Calculated properties

PtAlSb in #216
functional: r2SCAN
volume: 20.0 Å³ per atom

VO2(B) in #12
functional: r2SCAN
magnetisation: 0.34 T
size of the spin polarisation at Fermi level: 100 %
lead of parallel spins over the best other order: 10 meV per magnetic atom

Li2NbSe2Br in #194
functional: HSE06+D3
volume: 17.0 Å³ per atom

Hf2ZrGeO8 in #121
functional: r2SCAN
net moment: 0.00 μB per atom

W2Ni3B in #194, NSP calculation
functional: r2SCAN
energy of formation: -0.01 eV per atom

Li3YCl6 in R3
functional: r2SCAN
density: 2.47 g/cm³
energy above competing phases: 8 meV/atom
cohesive energy: 3.95 eV/atom

1T-LiVS2
functional: r2SCAN+rVV10
energy of formation: -1.38 eV per atom

WBr2F in C2/m
functional: r2SCAN+rVV10
density: 6.60 g/cm³
energy above competing phases: 114 meV/atom
cohesive energy: 4.18 eV/atom

Cs2Au3O2Cl in #166
functional: PBE
net moment: 0.00 μB per atom

Li4MnOsN4 in P-4m2
functional: a learned potential, which relaxed it where DFT didn't
volume, as a learned potential alone relaxes it: 10.70 Å³ per atom
formation energy, as a learned potential alone relaxes it: -0.223 eV per atom
energy above rivals, as a learned potential alone relaxes it: 210 meV per atom

HfBF in #164
functional: r2SCAN+rVV10
density: 9.96 g/cm³
energy above competing phases: 177 meV/atom
cohesive energy: 6.71 eV/atom
states at Fermi level: 0.15 per eV per atom

ordered Ba0.5Sr0.5I2 in #26
functional: HSEsol
calculated band gap: 4.54 eV

HgF2 in Fm-3m
functional: PBE
energy of formation: -1.39 eV per atom
expt.: formation enthalpy = -422.6 kJ/mol (cubic, 298 K)

CaZnSe2 in I-42d
functional: HSEsol
net moment: 0.00 μB per atom

ZrCo in Cmcm
functional: r2SCAN
largest atomic moment: 0.98 μB
magnetisation: 0.00 T
size of the spin polarisation at Fermi level: 0.0 %
lead of parallel spins over the best other order: -48 meV per magnetic atom

FeMoO(PO4) in #74
functional: r2SCAN+U
energy of formation: -2.13 eV per atom